First-principles data

Crystal	Case	Method	Remark	Result
p(2×1)-O/Mo(110) with O at 0.5 ML in 3-fold hollow sites	one impact of a neutral 25 eV Ar atom, normal-incidence trajectory aimed 0.1 Å off the highest atom (O), 0.10 Å from O at height 1.1 Å above the top and 1.65 Å from top-level Mo, slab at 0 K	PBEsol on r²SCAN geometries	not checked against measurements; one trajectory, not a mean	E_final − E_initial (relaxed slab + outgoing species at rest vs. untouched slab + free projectile) 0.39 eV
single layer of MoS2	one impact of a neutral 25 eV Cl atom, normal incidence, impact parameters 1.44 Å and 1.89 Å to two topmost S atoms, T = 0 K	r2SCAN meta-GGA	not checked against measurements; a longer run might end differently; one trajectory, not a mean	net energy change after the Cl impact: relaxed slab with the Cl plus whatever left it at rest, minus pristine slab plus free Cl -0.70 eV
reconstructed β-Si3N4(0001) surface, free of adsorbates	one impact of a neutral 5 eV Cl atom, normal incidence, impact line 1.78 Å from a N atom 0.8 Å below the top and 0.46 Å from a Si atom 1.9 Å below the top, slab at 0 K	RPBE on r²SCAN geometries	not checked against measurements; one trajectory, not a mean	net energy change after the Cl impact: relaxed slab with the Cl plus whatever left it at rest, minus pristine slab plus free Cl -2.81 eV
initially bare W(110), after adding 7.1 Cl per nm²	one impact of a neutral 25 eV Ar atom, incident along the normal, on a line that passes 1.48 Å from Cl 1.9 Å above the top and 0.57 Å from W at the top, slab at 0 K	r²SCAN+rVV10 on r²SCAN geometries	not checked against measurements; one trajectory, not a mean	E_final − E_initial (relaxed slab + outgoing species at rest vs. untouched slab + free projectile) 1.66 eV
initially clean Si(100)-p(2×2) buckled-dimer surface with Cl at a coverage of 10.2 × 10¹⁴ cm⁻²	one impact of a neutral 25 eV Kr atom, along the normal, straight-in line passing 1.55 Å from Cl (z = −0.7 Å) and 1.81 Å from Cl (z = −1.9 Å), z from the top, slab at 0 K	RPBE on r²SCAN geometries	not checked against measurements; one trajectory, not a mean	E_final − E_initial (relaxed slab + outgoing species at rest vs. untouched slab + free projectile) 3.17 eV
uncovered amorphous Al2O3 surface	one impact of a neutral 35 eV Ar atom, θ = 0°, impact point 0.1 Å from the topmost atom, O, trajectory 0.10 Å from top-level O and 1.49 Å from Al lying 0.5 Å beneath the top, T = 0 K	r2SCAN meta-GGA	not checked against measurements; one trajectory, not a mean; a learned potential made the glass	E_final − E_initial (relaxed slab + outgoing species at rest vs. untouched slab + free projectile) 1.79 eV
amorphous SiO2 bearing F, in a rearranged configuration	one impact of a neutral 15 eV Ar atom, normal incidence, impact line 0.56 Å from a F atom 1.4 Å below the top and 0.92 Å from a Si atom 2.3 Å below the top, slab at 0 K	RPBE on r²SCAN geometries	not checked against measurements; one trajectory, not a mean; a learned potential made the glass	E_final − E_initial (relaxed slab + outgoing species at rest vs. untouched slab + free projectile) 0.88 eV
bare Ru(0001) slab	one impact of a neutral 5 eV Cl atom, perpendicular impact, aimed 0.77 Å laterally from a surface Ru atom at the very top and 1.30 Å from a deeper Ru atom 2.0 Å beneath the top, 0 K slab	r2SCAN meta-GGA	not checked against measurements; one trajectory, not a mean	net energy change after the Cl impact: relaxed slab with the Cl plus whatever left it at rest, minus pristine slab plus free Cl -3.89 eV
pristine monoclinic HfO2(-111)	one impact of a neutral 50 eV Xe atom, normal incidence, impact line 0.80 Å from an O atom 1.2 Å below the top and 1.59 Å from a Hf atom 1.2 Å below the top, slab at 0 K	r2SCAN meta-GGA	not checked against measurements; one trajectory, not a mean	E_final − E_initial (relaxed slab + outgoing species at rest vs. untouched slab + free projectile) 6.31 eV
uncovered TiN(100) substrate	one impact of a neutral 50 eV Ar atom, at normal incidence, lateral offsets 1.08 Å from N at the top and 1.12 Å from Ti 0.2 Å down from the top, surface at 0 K	r²SCAN+rVV10 on r²SCAN geometries	not checked against measurements; one trajectory, not a mean	E_final − E_initial (relaxed slab + outgoing species at rest vs. untouched slab + free projectile) 4.82 eV